Calculated properties

When Li2CuSn (F-43m, No. 216) is calculated with r2SCAN, the minimum optical phonon frequency ω_min at the Γ point (imaginary modes negative) is 136.7 cm-1.